| Formula | Symmetry | Case | Functional | Remark | Formation energy [eV/atom] |
|---|---|---|---|---|---|
| Zr4Si5Ge3 | Cm | - | r2SCAN+SOC | - | -0.64 |
| palladium tetrafluoride | No. 109 | - | HSE06 hybrid DFT | - | -1.21 |
| Ag-Zn-Ga compound Ag8Zn2Ga | No. 12 | - | PET-OMat-S (machine-learned potential) | - | -0.04 |
| Hg2Zn3S5 (mercury zinc sulfide) | No. 44 | - | r2SCAN meta-GGA | - | -0.67 |
| HfPtSe3Te | Cm | sheet, 1 layer | MACE-MPA-0 (machine-learned potential) | doubtful: it includes the strain energy of another functional's geometry | -0.69 |
| CeAgGe (cerium silver germanide) | No. 186 | - | MACE-MPA-0 (machine-learned potential) | - | -0.51 |
| Pt2PdGe4 (platinum palladium germanide) | No. 166 | - | AM05 | doubtful: it includes the strain energy of another functional's geometry | -0.32 |
| BaSnS3 (barium tin sulfide) | No. 62 | - | PET-OMat-S (machine-learned potential) | - | -1.07 |
| BaScCuSe3 (barium scandium copper selenide) | No. 11 | - | PET-MAD-S 1.6 (machine-learned potential) | - | -1.73 |
| Au3InSb2 (gold indium antimonide) | No. 139 | - | vdW-DF | doubtful: it includes the strain energy of another functional's geometry | 0.07 |
| BaGeO7SiZn2 | No. 11 | - | r2SCAN meta-GGA | - | -2.40 |
| PtTa2S2Se4 | C2/m | sheet, 1 layer | r2SCAN+D3(BJ) | - | -0.78 |
| Nb12SSe3 | No. 202 | - | MS-PBEl | doubtful: it includes the strain energy of another functional's geometry | -0.17 |
| SrScHfPt2 | I-4m2 | - | HSE06 hybrid DFT | doubtful: it includes the strain energy of another functional's geometry | -0.98 |
| BaHfAs2 (barium hafnium arsenide) | No. 166 | - | DFT (PBEsol) | - | -1.08 |
| SrMgAg5 | I-4m2 | - | r2SCAN meta-GGA | - | -0.20 |
| YIr3 | C2/m | - | vdW-DF-cx | doubtful: it includes the strain energy of another functional's geometry | -0.57 |
| YHf2Zr3N6 | C2/m | - | r2SCAN+D3(BJ) | - | -2.00 |
| HgAl2Te2Se2 | P1 | - | SCAN | doubtful: it includes the strain energy of another functional's geometry | -0.61 |
| Rb-Al-In compound Rb4Al3In3 | No. 44 | - | r2SCAN meta-GGA | - | -0.10 |
| Sc-Ni-Pt-Au compound ScNi2Pt2Au | No. 44 | - | DFT-LDA | doubtful: it includes the strain energy of another functional's geometry | -0.55 |
| W-Mo compound W2Mo3 | No. 139 | - | PET-OMat-S (machine-learned potential) | - | -0.01 |
| yttrium indium oxide | No. 185 | - | DFT-LDA | doubtful: it includes the strain energy of another functional's geometry | -2.96 |
| ZrTaC2 (zirconium tantalum carbide) | No. 129 | - | DFT-LDA | doubtful: it includes the strain energy of another functional's geometry | -0.85 |
| Au-Sn compound Au3Sn2 | No. 43 | - | PET-OMat-S (machine-learned potential) | - | -0.13 |
| Hg6SSe4Te | No. 8 | - | WC | doubtful: it includes the strain energy of another functional's geometry | -0.19 |
| Ni4Fe4CoPd5 | Pm | - | SevenNet-l3i5 (machine-learned potential) | - | 0.05 |
| BaPdO3 (barium palladium oxide) | No. 12 | - | r2SCAN+rVV10 | - | -1.71 |
| Ca2ZrSnP4 (calcium zirconium tin phosphide) | No. 10 | - | revTPSS | doubtful: it includes the strain energy of another functional's geometry | -0.91 |
| Ga2S2Se2Zn | No. 6 | - | rev-vdW-DF2 | - | -0.59 |
| Ti-V-Nb-Cr compound TiV2Nb2Cr2 | No. 12 | - | DFT (PBEsol) | - | 0.05 |
| Na2Li2PbSb2 (sodium lithium lead antimonide) | No. 166 | - | PBEsol+D3(BJ) | doubtful: it includes the strain energy of another functional's geometry | -0.42 |